Calculated properties

DFT-HSE06 gives an N vacancy near the interface of Si3N4 on the polar faces of GaN (5.3 Å into the amorphous Si3N4 from interface 2, the N face, (000-1), of GaN against Si3N4, at a site bonded to 3 Si) (remark: one site in one model; shallow levels aren't counted; includes a wider rearrangement of the stack; the defect moves or rebonds away from this site) a stable charge with the Fermi level at the VBM of GaN of 3 e and a stable charge with the Fermi level at the CBM of GaN of -1 e.